When Hf on Mg's site in MgO [Fm-3m] (charge +1, spin 1/2, about D4h symmetry, nucleus: O with 5 Mg at 2.07 to 2.14 Å and 1 Hf at 2.17 Å, 2.17 Å from the atom with the most spin, mean of 4 alike) is calculated with r²SCAN on HSE06 geometries, the ¹⁷O quadrupole coupling constant is 0.91 MHz and the integrated spin magnetization in the atom's Voronoi volume is 0.066 electrons.
We ran PBEsol on the band of the antisymmetric Hf-O stretch of OH bonded to two Hf (mixed with the bend of OH bonded to two Hf; symmetric Hf-O stretch of OH bonded to two Hf; 2 modes per cell) at the reacting site after the step O-H* + O-HfCl3* → (O)2HfCl2* + HCl (earlier: HfCl4 binds at O-H and loses Cl as HCl) on amorphous HfO2 with 6.7 OH/nm² (cell covering 1.2 square nanometres) (remark: one small patch, and a learned potential made the glass; the product may have lower forms) and found that its average interatomic distance in the bonds that stretch is 2.117 Å.
We ran r²SCAN ΔSCF on the N–Sc complex (N_C–Sc_Si) in 4H-silicon carbide (4H polytype, charge 0, on the C site with 4 Si at 1.88 to 1.90 Å and the Si site with 4 C at 1.88 to 1.89 Å, atom: N with 3 Si at 1.83 Å and 1 Sc at 2.11 Å, part of the defect) (remark: such values missed their lab check) and found that its N 1s core-level binding energy shift relative to substitutional N on the C site in charge state +1 is -1.18 eV, its initial-state N 1s binding-energy shift with respect to the N_C defect with charge +1 is -1.36 eV and its final-state contribution to the N 1s core-level shift relative to N on the C site in charge state +1 is 0.18 eV.
When Pd on the Zr site in monoclinic zirconia [P21/c] (q = +1, S = 1/2, approximately C1 symmetry) is calculated with DD-PBE0 on HSE06 geometries (remark: a lower, rearranged state exists), the integrated spin density summed over all O sites is 0.96 electrons, the integrated spin density summed over all Pd sites is 0.06 electrons and the integrated spin density summed over all Zr sites is -0.02 electrons.
We ran optB88-vdW on rev-vdW-DF2 geometries on an ordered monolayer of the sulfonic acid C18H38O3S (R-SO3H → RSO3* + H*, R = octadecyl, H* on a surface anion) on bare rutile TiO2(110) (remark: not checked against measurements; sensitive to the slab's thickness; a small difference, which magnifies errors) and found that its energy change per molecule added on taking the packing density from 2.61 to 3.49 per nm² (negative if energy is released) is -3.3 eV.
We ran r2SCAN on wurtzite-structure AlN with 8.33% of its cation sites occupied by Y ((0001) film, +1% biaxial strain, Al44Y4N48 SQS cell, homogeneous polarization switching via the h-BN-like structure) (remark: not checked against measurements) and found that its ferroelectric switching barrier is 342.5 meV per formula unit and its E_reversed − E_initial (dopants fixed in place) is 0.6 meV per formula unit.
We ran HSE06 on r²SCAN geometries on an O atom (bonded to 3 Ga; 3.11 Å from the defect) at interstitial H (charge +1; as a hydroxyl; nearest metals Ga at 2.3 Å, Ga at 2.3 Å, Ga at 2.5 Å, Ga at 2.5 Å and Ga at 3.1 Å) in amorphous Ga2O3 (remark: such values missed their lab check; a learned potential made the glass) and found that its electric quadrupole coupling constant C_Q of the O-17 nucleus is 6.64 MHz.
When the F–vacancy complex (F_N–V_N) in boron nitride [F-43m] (ground-state configuration along the migration path) is calculated with HSE06 (remark: the pair may not be bound; a rival form or path lies close; not checked against measurements), the relaxation volume at charge +3, Fermi level at the top of the valence band is 3.7 Å³ and the Ω_rel for q = +3 with EF at the conduction-band minimum is 5.3 Å³.
We ran r²SCAN on HSE06 geometries on the B–Mn complex (B_Ga–Mn_Ga) in wurtzite gallium nitride [P63mc] (charge -1, spin 5/2, about C1 symmetry, nucleus: Ga with 4 N at 1.91 to 1.96 Å, 3.17 Å from the atom with the most spin, mean of 2 alike) (remark: the isotropic part lacks core polarization; in a test radical the isotropic part was over 25% off the all-electron value) and found that its gallium-69 contact hyperfine constant is 10.1 MHz and its ⁶⁹Ga anisotropic hyperfine parameter b (A∥ = a + 2b) is 0.62 MHz.
When the band of the wag of NH2 bonded to Hf and Si (the 2nd highest in wavenumber of 3 such; one mode per cell) at the reacting site before the step N-HfCl3* + N2H4 → N-HfCl2(NHNH2)* + HCl (earlier: HfCl4 binds at N-H and loses Cl as HCl) on (0001) face of beta-Si3N4 carrying 6.0 NH2 sites and 6.0 NH sites per nm² (cell covering 1.5 square nanometres) is calculated with rev-vdW-DF2 (remark: not checked against measurements), the IR intensity per cell from the dynamic dipole normal to the surface is 22 km/mol.
We ran ωB97M-V/SMD//B3LYP-D4 on SiF3–NHBH2 + H3O⁺(aq) (Si–N acid hydrolysis, SiBN cluster model) (3 extra explicit H2O, [etchant] = 1 M, associative pathway) (remark: this method missed its lab check; probably too high, as the hydronium must stay beside the bond; ωB97M-V's Si-N barriers are far below those from measured etch rates) and found that its gas-phase electronic component of the free-energy barrier at 25 °C is 136.7 kJ/mol, its implicit-solvent correction to the activation free energy at 25 °C is -115.7 kJ/mol, its ΔZPE term of the free-energy barrier ΔG‡ at 25 °C is 12.3 kJ/mol, its thermal enthalpy component of the free energy barrier at 25 °C is -2.7 kJ/mol and its −TΔ‡S (25 °C) is 57.7 kJ/mol.
We ran RPBE on rescaled r²SCAN geometries on a free-standing 0.63 nm diameter [100] nanowire of Os2Al3 [I4/mmm] (7 atoms/cell, cell formula Al4Os3, 300 K, I ∥ wire axis) (remark: not checked against measurements; functionals differ widely on its moments; very sensitive to the Fermi level) and found that its ballistic quantum conductance at ΔEF = -0.2 eV is 6.52 G₀, its ballistic quantum conductance at ΔEF = -0.1 eV is 4.46 G₀, its ballistic quantum conductance at ΔEF = +0.1 eV is 3.67 G₀ and its ballistic quantum conductance at ΔEF = +0.2 eV is 3.51 G₀.
We ran rev-vdW-DF2 on a bilayer of WSiGeN4 (N-Si-N-W-N-Ge-N from the bottom) on WSiGeN4 (N-Ge-N-W-N-Si-N from the bottom) in AbBcBbA BcCaCcB stacking (sites lettered from the bottom, anions in capitals) (remark: not checked against measurements) and found that its valence-band maximum (VBM) vs. vacuum above the slab is -5.547 eV and its E_CBM w.r.t. the vacuum above the top surface is -4.046 eV.
When the transition structure for RhH(CH2CHCH2)(CH3O)(CO) formation from Rh(CH2CHCH2)(CO) and CH3OH by gas-phase oxidative addition (singlet-state reaction) is calculated with ωB97X-D3(BJ), the absolute value of the imaginary frequency is 961 1/cm and the net charge of the first reactant fragment from Hirshfeld population analysis is 0.23 e.
We ran DD-r²SCAN on the Hf–F complex (Hf_In–F_i) in IGZO [P2/m] (cations ordered, In site, first shell of 6 O with mean distance 2.19 Å, m_tot = 1 μB at q = +1 and 0 μB at q = 0, metastable (not lowest-energy) state at q = 0) (remark: such values missed their lab check) and found that its Franck–Condon relaxation energy in charge state +1 after a vertical transition from charge state 0 is 1.56 eV, its Huang-Rhys parameter for charge state +1, from the relaxed geometry of charge state 0 is 50, its energy of the effective phonon mode at charge +1, 1D configuration coordinate for the +1/0 transition is 28 meV, its Franck–Condon relaxation energy in charge state 0 after a vertical transition from charge state +1 is 1.75 eV, its Huang-Rhys parameter for charge state 0, from the relaxed geometry of charge state +1 is 53 and its energy of the effective phonon mode at charge 0, 1D configuration coordinate for the +1/0 transition is 30 meV.
When the reaction N2H4* → 2 NH2* on Ru(10-15) precovered with 1.8 acac per nm² (1.69 nm² cell, acac: acetylacetonate) is calculated with RPBE//rev-vdW-DF2, the activation energy (Ea) relative to the adsorbed reactant state is 0.38 eV and the Ea of the reverse step, with the products adsorbed apart as the reference is 2.16 eV.
We ran r²SCAN molecular dynamics on one impact of a neutral 50 eV Ar atom on monolayer of MoS2 (incident at 75° from the normal, on a line that passes 1.18 Å from S at the top and 0.63 Å from S at the top, slab at 0 K, depths below the host's highest atom, negative above it) (remark: one trajectory, not a mean) and found that its change in potential energy ΔU at t = 25.9 fs is 0.40 eV, its change in potential energy ΔU at t = 30.1 fs is 0.61 eV, its change in potential energy ΔU at t = 55.6 fs is 3.38 eV, its change in potential energy ΔU at t = 61.7 fs is 6.12 eV, its change in potential energy ΔU at t = 73.4 fs is 3.77 eV and its change in potential energy ΔU at t = 95.6 fs is 1.86 eV.
We ran r²SCAN on PBEsol geometries on randomly placed Co atoms on Si sites in cobalt disilicide [Fm-3m] (4% of Si sites or 2.9 defects per 100 total sites, initial magnetic moments parallel) (remark: this functional tends to overestimate metals' moments) and found that its N(EF) is 0.35 states/(eV atom).
We ran HSE06 on r²SCAN geometries on InGaZnO4:Mn (R3m, 11.1% substitution on the In site, [Mn] = 1.4×10²¹ cm⁻³) (Ga/Zn layer-ordered crystal, periodic neutral dopants, pristine r2SCAN cell, no SOC) (remark: not checked against measurements) and found that its root-mean-square matrix element for electron scattering by dopants, multiplied by the cell volume, at wavevector transfer 0.73 Å⁻¹ and 1.51 eV from the band edge is 34 eV Å³.
When the Ge–Si complex (Ge_Al–Si_Al) in wurtzite aluminum nitride [P63mc] (charge -1, spin 1/2, about Cs symmetry, nucleus: Al with 4 N at 1.83 to 1.95 Å, 3.24 Å from the atom with the most spin, mean of 2 alike) is calculated with HSE06 (remark: this charge is never the stable one; the isotropic part lacks core polarization), the isotropic ²⁷Al HFCC is 8.77 MHz and the ²⁷Al anisotropic hyperfine constant b (A∥ = a + 2b) is 0.69 MHz.
When a free-standing 1.91 nm thick (001) film of rhodium silicide [Pnma] (24 atomic layers thick, terminated on each side by Si 0.93 Å above the next Rh plane before relaxation, current in the [010] direction at 300 K) is calculated with PBEsol + non-self-consistent spin-orbit coupling on rescaled r²SCAN geometries (remark: not checked against measurements), the width-normalized ballistic conductance at ΔEF = -0.2 eV is 8.69 G₀/nm, the width-normalized ballistic conductance at ΔEF = -0.1 eV is 7.17 G₀/nm, the width-normalized ballistic conductance at ΔEF = +0.1 eV is 12.5 G₀/nm and the width-normalized ballistic conductance at ΔEF = +0.2 eV is 14.6 G₀/nm.
When an ordered monolayer of the thiol C12H23F3S (R-SH → RS* + ½ H2, R = 12,12,12-trifluorododecyl) on uncoated TiN(100) substrate is calculated with r²SCAN+rVV10 on rev-vdW-DF2 geometries (remark: this kind of calculation missed its lab check), the grafting density giving the lowest per-molecule energy (of 3.2, 3.74 and 4.48) is 4.48 molecules/nm².
We ran PBEsol on antipolar orthorhombic (Pbca) Hf0.5Zr0.5O2 with Ga on 12.5% of the cation sites and compensating vacancies on 3.12% of the O sites (clamped to the polar phase's (001) plane at +2% biaxial strain, in its own lowest orientation, one quasi-random Hf14Zr14Ga4O62 cell) (remark: not checked against measurements) and found that its calculated bandgap energy (counting any defect levels) is 3.67 eV.
We ran rev-vdW-DF2 on the band of the skeletal bend at CH bonded to two C and Zr (the lower in wavenumber of 2 such; 2 modes per cell) at the reacting site after the step O-SiMe3* + ZrCp(NMe2)3 → O-Zr(C5H5)(NMe2)2* + SiMe3(NMe2) (earlier: SiMe3(NMe2) binds at O-H and loses NMe2 as HNMe2) on α-cristobalite SiO2(101) with 4.9 single silanols per nm² (1.6 nm² cell) (remark: not checked against measurements; the product may have lower forms) and found that its IR intensity per cell from the dynamic dipole normal to the surface is 0.3 km/mol.
When an In antisite on the P site in ZB indium phosphide (charge -1, spin 1/2, about Cs symmetry, nucleus: P with 4 In at 2.54 to 2.61 Å, 4.14 Å from the atom with the most spin, mean of 2 alike) is calculated with DD-PBE0 on HSE06 geometries, the integrated spin magnetization in the atom's Voronoi volume is 0.045 electrons.
When the elementary step SiH3Cl* → SiH2Cl* + H* on NiSi(111) (Ni/Si termination, Cl precoverage 6.9 nm⁻²) (1.16 nm² of surface per periodic cell) is calculated with harmonic transition-state theory on rev-vdW-DF2 (remark: this method missed its lab check on clean surfaces' barriers; the layer rearranges into a higher form than its reference, and a lower one may exist), the log10 kb (s⁻¹ per site, unit coverages) at 300 °C is 8.1.
We ran transition-state theory with Eckart tunneling on ωB97M-V//ωB97X-D3(BJ) on the gas-phase abstraction Sc(Me-amd)Cp2 + CH3 → Sc(CH3NC(CH2)NCH3)Cp2 + CH4 (Me-amd: N,N'-dimethylacetamidinate) (remark: not checked against measurements) and found that its log10 of the per-collision reaction probability at 100 °C in the high-pressure limit is -10.2, its log10 of the per-collision reaction probability at 200 °C in the high-pressure limit is -9.3, its log10 of the per-collision reaction probability at 300 °C in the high-pressure limit is -8.6 and its log10 of the per-collision reaction probability at 400 °C in the high-pressure limit is -8.1.
We ran harmonic transition-state theory on r²SCAN+rVV10//rev-vdW-DF2 on cyclo[C(CH2)CHCHCHCH]* + * → cyclo[C(CH)CHCHCHCH]* + H* over Ir(100) (remark: the same calculation in rev-vdW-DF2 missed its lab check on barriers) and found that its log10(k1/s⁻¹), forward step, T = 200 °C is 6.3, its log10(k1/s⁻¹), forward step, T = 300 °C is 7.4, its log10(k1/s⁻¹), forward step, T = 400 °C is 8.3, its log10 kb (s⁻¹ per site, unit coverages) at 300 °C is 6.5 and its log10 of the reactive sticking probability at 300 °C is 0.0.
We ran HSE06 on a gallium dangling bond bonded to three N with Ge substituted for the gallium atom, near the interface of Si3N4 on the polar faces of GaN (0.6 Å inside GaN from interface 1, Si3N4/GaN on the (0001) Ga face) (remark: one site in one model; this method missed its lab check) and found that its thermodynamic charge transition level ε(+2/+1) referenced to the GaN valence band maximum is 1.01 eV and its thermodynamic charge transition level ε(+1/0) referenced to the GaN valence band maximum is 1.42 eV.
We ran r2SCAN on diffusion of the pair of substitutional P and a vacancy on Ni sites along the coincidence interface of NiAl(110) with Si-terminated 3C-SiC(111) (commensurate 10:14 interface supercell, rotated 10.9°, SiC strained 1.4%/-0.6%) (remark: this method missed its lab check; an idealized interface) and found that its defect segregation energy with respect to bulk NiAl (negative = bound) is -1.84 eV.
We ran r2SCAN on the Mg–Mg complex (Mg_Cu–Mg_Cu) in cuprite cuprous oxide (net charge +2 e) (remark: such values missed their lab check) and found that its initial-state O 1s BE shift vs. the perfect crystal (avg. of 2 atoms, 1.6 Å from defect center) is 1.08 eV, its O 1s binding energy shift from the defect-free crystal in the initial-state approximation, for one atom 2.5 Å from the defect centre (lower value of 2 site types at this distance) is 1.13 eV, its initial-state O 1s core-level shift (CLS, binding-energy scale) from pristine bulk for one atom in the shell 2.5 Å from the defect center, higher in value of the shell's 2 site classes is 1.21 eV, its initial-state O 1s core-level binding energy shift relative to the pristine crystal for an atom 3.7 Å from the defect center is 0.42 eV and its initial-state O 1s core-level binding energy shift relative to the pristine crystal for an atom 3.8 Å from the defect center is 0.44 eV.
When a recoiling Sb atom in gallium antimonide [F-43m] (struck atom bonded to 4 Ga, 15.7 eV transferred, single event, 144 atoms per cell, 0 K, initial momentum along [0.17 -1 0.01], 48° off the direction to a bonded atom, Ga lying 4.8 Å downrange at a lateral offset of 1.8 Å) is calculated with r²SCAN molecular dynamics, the PKA displacement at t = 78.28 fs is 3.03 Å, the PKA displacement at t = 120.02 fs is 3.86 Å, the PKA displacement at t = 172.52 fs is 4.11 Å, the PKA displacement at t = 255.02 fs is 4.34 Å, the PKA displacement at t = 382.52 fs is 4.32 Å and the PKA displacement at t = 577.52 fs is 3.35 Å.